Simulation summary

[DD-PBE0 on HSE06 geometries] Si-I, defect pair of an interstitial chromium atom and carbon at a substitutional site (Cr_i–C_Si), charge 0, spin 2, about Cs symmetry, nucleus: Si with 4 Si at 2.35 to 2.38 Å, 5.02 Å from the atom with the most spin, mean of 2 alike (remark: the isotropic part lacks core polarization): ²⁹Si a_iso = -5.87 MHz, axial spin-dipolar term b of the ²⁹Si A-tensor (A∥ = a_iso + 2b) = -0.45 MHz